Simulation summary

With DFT (PBEsol), we obtain for YSc2AlN4 (P2/m) (-4.5% uniaxial strain along [010]) a lattice constant a of 5.578 Å, a lattice constant b of 3.037 Å, a lattice constant c of 5.625 Å, a density of 4.873 g/cm³, a mean distance to the nearest neighbour of 2.157 Å and a shortest distance from Sc to its first shell of neighbours of 2.146 Å.
With DFT (PBE), we obtain for HfTi2V2N5 (R3m) ((0001) in-plane biaxial strain of -0.8%) a lattice constant a of 3.000 Å, a lattice constant c of 36.94 Å, a density of 7.721 g/cm³, a mean distance to the nearest neighbour of 2.112 Å, a shortest distance from V to its first shell of neighbours of 2.079 Å and a longest distance from V to its first shell of neighbours of 2.095 Å.